Computed values

Formula & Space group & Functional & Remark & Result \\
\hline
HfZrTiSe5S & Cm & OFR2 & doubtful: it includes the strain energy of another functional's geometry & ΔE$_{mix}$ vs. Cm HfZrTiS$_{6}$ and Cm HfZrTiSe$_{6}$ 4.019 meV per atom \\
Ba2CuIn & Fm-3m & r2SCAN meta-GGA & - & E$_{form}$ -0.14 eV per atom \\